Computed values

When monoclinic ordered Zr0.5Ti0.5Zn5 in C2/m is calculated with WC (remark: doubtful: it includes the strain energy of another functional's geometry), the alloy formation enthalpy from the Cmmm parent compounds ZrZn5 and TiZn5 is 6.022 meV per atom.